With HSE06 hybrid DFT, we obtain for interstitial O in amorphous In-Ga-Zn oxide (In:Ga:Zn = 2:1:3) (at a site where it rests at charge 0 as a peroxide ion, with O bonded to In at 2.16 Å, In at 2.25 Å, In at 2.29 Å, and O bonded to Zn at 2.07 Å, Zn at 2.10 Å, Fermi level at the conduction band minimum, against ½O2) (remark: a learned potential made the glass; not checked against measurements, and a related check on crystals missed; one site in one model; includes a lasting rearrangement of the glass) a defect formation energy, q = -2 of -0.54 eV.

Calculations on a surface Hf atom (bonded to 6 O, and to Cl of the adsorbate; 1.8 Å below the adsorbate-free surface's top heavy atom; one of 3 alike) beside the adsorbed product of the step O-H* + MoCl5 → O-MoCl4* + HCl on HfO₂(1̄11) (monoclinic, hydroxylated, 2.3 terminal OH nm⁻² + 2.3 bridging OH nm⁻²) (adsorbate coverage of 0.76 per nm²) with r²SCAN on r²SCAN+rVV10 geometries (remark: the product may have lower forms) yield an atoms-in-molecules (AIM) charge on Hf in the ground state of 2.63 e, a Bader charge on Hf in the core-hole state, including the charge of the hole of 2.74 e and a difference between the highest and lowest initial-state Hf 4f7/2 shifts of like atoms of 0.10 eV.

With HSE06 on r²SCAN geometries, we obtain for an O atom (bonded to 2 In and 2 Ga; 2.83 Å from the defect) at an O vacancy (charge 0; the missing O was bonded to 1 In and 2 Ga; nearest metals In at 1.5 Å, Ga at 1.8 Å, Ga at 2.5 Å, Ga at 3.4 Å and Ga at 3.7 Å) in amorphous In-Ga oxide (In:Ga = 1:5) (remark: such values missed their lab check; a learned potential made the glass) a ¹⁷O quadrupolar coupling constant C_Q of -2.88 MHz.

Calculations on a Ga dangling bond (backed by two As and one O) near the interface of Al2O3 on Ga-terminated GaAs(001) (0.5 Å into the GaAs from interface 2, the lower cation-terminated (001) face of GaAs against Al2O3) with HSE06 hybrid DFT (remark: one site in one model; this method failed its lab check on Si and SiC) yield an E(0/-1) − E_V, with E_V of amorphous Al₂O₃ of 3.82 eV and an energy from the 0/-1 transition level up to the amorphous Al₂O₃ CBM of 1.62 eV.

Calculations on a 6-atom In cluster on a free monolayer of MoS2, with one top S in 16 missing (lowest form found, unreacted with the surface) with r²SCAN+rVV10 (remark: this method missed its lab check; a larger cell may hold a lower, longer shape; the flat form isn't level) yield a per-atom atomization energy of the supported cluster, to free atoms and the bare surface of 2.24 eV.

With HSE06 hybrid DFT, we obtain for a Si dangling bond (backed by two Si and one O) near the interface of HfO2 on Si(001) (0.6 Å into the Si from interface 2, the lower (001) face of Si against HfO2, total charge 0, reaction: Si• + H2 → Si-H + H) (remark: one path at one site in one model; the released atom ends up bonded, not free; this method missed its lab check) an initial-state energy relative to the isolated neutral dangling bond and gas-phase H₂ of 0.27 eV, a transition-state energy relative to the isolated neutral dangling bond and gas-phase H₂ of 0.99 eV, a ΔE_FS vs. DB⁰ + H₂(g) of 0.26 eV and an asymptotic reaction energy (separated reactants to separated products) of 0.96 eV.

With RPBE on rescaled r²SCAN geometries, we obtain for a free-standing 1.38 nm thick (111) film of Al in Fm-3m (6 atomic layers, 300 K, current along [10-1]) (remark: not checked against measurements) a ballistic conductance per unit width at E − E_F = -0.2 eV of 23.2 G₀/nm, a ballistic conductance per unit width at E − E_F = -0.1 eV of 24.4 G₀/nm, a ballistic conductance per unit width at E − E_F = +0.1 eV of 23.0 G₀/nm and a ballistic conductance per unit width at E − E_F = +0.2 eV of 22.1 G₀/nm.

Calculations on one He atom in CH₂-bridged OSG (SiCOH) with CH₂ at 25% of the bridging sites (modeled as Si₃₂C₁₆O₄₈H₃₂) (transition state with closest guest–host pair He···O at 2.52 Å, in one cell's bottleneck, bounded by a ring of 7 Si plus 7 O and centred 2.46 Å from the nearest atom of the glass without the guest) with r²SCAN+rVV10 (remark: the glass is a bond-switching model) yield a maximum guest harmonic frequency in the frozen-host approximation of 300 cm⁻¹ and a 2nd highest harmonic frequency of the guest (host atoms fixed) of 240 cm⁻¹.